PBEsol ΔSCF on r²SCAN+rVV10 geometries gives a surface Zr atom (bonded to 6 O, and to N of the adsorbate; 1.4 Å below the adsorbate-free surface's top heavy atom; one of 2 alike) beside intact adsorbed Ti(NMe2)4 on (-111)-oriented monoclinic ZrO2 after surface hydroxylation (4.5 × 10¹⁴ OH/cm² in bridging sites) (surface concentration Γ = 0.75 nm⁻²) (remark: its lab check passed, but had no case like this; a bond of the surface opens; less sure for a transition metal in a compound) an E_B(Zr 3d5/2) − E_B(substrate Zr 3d5/2) of -0.28 eV.